{"formula": "Al2SiO5 on (0001)-oriented GaN", "case": "interstitial H (charge -1; 4.9 Å into the GaN from the interface at the N face (000-1) of GaN; nearest its centre are H at 0.0 Å, Ga at 1.8 Å and Ga at 1.8 Å) in a stack", "xc": "PBEsol on HSE06 geometries", "remark": "atoms' shifts narrowly missed their lab check; one small model of the interface", "mean initial-state Ga 2p core-level shift (CLS) in binding energy due to the defect for 2 atoms at 2.7 Å from its centre [eV]": -0.34, "mean initial-state Ga 2p core-level shift (CLS) in binding energy due to the defect for 2 atoms at 3.7 Å from its centre [eV]": -0.42, "initial-state contribution to the defect-induced Ga 2p binding-energy shift of an atom 3.8 Å from the defect's center [eV]": -0.43, "initial-state contribution to the defect-induced N 1s binding-energy shift of an atom 3.8 Å from the defect's center [eV]": -0.41}
{"formula": "amorphous InGaZnO4 capped with amorphous Al2O3", "case": "N on O's site with added H (charge +6; 3.7 Å into the amorphous InGaZnO4 from the interface; nearest its centre are O at 0.8 Å, H at 1.1 Å and N at 1.1 Å) in a stack", "xc": "PBEsol on HSE06 geometries", "remark": "atoms' shifts narrowly missed their lab check; one small model of the interface; includes a wider rearrangement of the stack; an unsure alignment; atoms move off their sites", "initial-state contribution to the defect-induced Ga 2p binding-energy shift of an atom 3.3 Å from the defect's center [eV]": 1.71, "initial-state contribution to the defect-induced O 1s binding-energy shift of an atom 3.3 Å from the defect's center [eV]": 0.67, "initial-state contribution to the defect-induced Zn 2p binding-energy shift of an atom 3.3 Å from the defect's center [eV]": 0.98, "defect-induced ΔE_B(Zn 2p) (initial state, one atom 3.6 Å from the defect center, lower of 2 distinct values there) [eV]": 0.80, "defect-induced initial-state Zn 2p binding-energy shift for one atom 3.6 Å from the defect center (higher-valued of 2 site types at that distance) [eV]": 0.93, "initial-state contribution to the defect-induced Ga 2p binding-energy shift of an atom 3.6 Å from the defect's center [eV]": 1.06}